Computed values

formula	space group	system	theory	remark	result
TaSi<sub>2</sub>	P6<sub>2</sub>22	S bound to the Si vacancy, S coordinated by 5 Ta and 7 Si	r²SCAN	-	lowest of the three local vibrational mode energies of S (host atoms fixed) 31 meV; ħω_2 of S in the frozen host (ω<sub>1</sub> ≤ ω<sub>2</sub> ≤ ω<sub>3</sub>) 33 meV; highest of the three localised-mode energies of sulfur (frozen host) 40 meV
RuO<sub>2</sub>	P4<sub>2</sub>/mnm	diffusion of interstitial S, rate-limiting saddle for three-dimensional diffusion, S bonded to 3 O, with host Ru atoms pushed off their ideal sites	r²SCAN	run without spin, though r2SCAN would give the crystal moments	vibrational quantum of S for the lower of two modes orthogonal to the reaction coordinate (rigid host) 51 meV; ħω of S (stiffer of two modes perpendicular to the path, fixed host) 65 meV